Sn(100)/ZnWO4(010) interface | r2SCAN+rVV10 (remark: this method failed a lab check: a work of adhesion's change between two substrates) | work of separation: 0.46 J/m² | work of adhesion (at most twice the metal's surface energy): 0.46 J/m² | contact angle: 103 degrees
Pt in place of Er at the interface of Er3Si5(11-21) on Si(001), 1.69×10¹⁴ per cm² | HSE06 (remark: another sort of site lies lower; an idealized interface; the same calculation in r2SCAN failed its lab check) | energy relative to the main interface site (in place of Si, in the third atomic layer of Er3Si5): -0.80 eV | energy relative to the main interface site (in place of Er, in the interface): 0.00 eV | energy relative to the main interface site (in place of Er, in the interior of Er3Si5): 0.48 eV